First-principles data

## BaMn2PAs (I4mm)
DFT-PBEsol results
E$_{f}$: -0.72 eV/atom

## MoBO4 (I-4)
DFT-PBEsol results
E$_{f}$: -1.96 eV/atom